We ran HSEsol on Hg3Zn3S4Se2 (P3m1) and found that its theoretical lowest direct bandgap is 1.115 eV.